DFT results

KRb3F8 [Immm] was studied in DFT (r2SCAN), where its average distance d_avg from K to the 10 nearest atoms equals 2.806 Å.